[optB88-vdW] CoAl₄As₄Se (space group R3m): mean density of states in a window of roughly ±0.2 eV centred on EF = 0.219 states/eV per atom, spin polarisation near the Fermi level = -38.95 %, maximum site-projected spin moment = 2.162 μB
[HSE06] BaIn₂O₂ (space group I4₁/amd), cell parameters taken from BaAu₂O₂: mean density of states in a window of roughly ±0.2 eV centred on EF = 0.481 states/eV per atom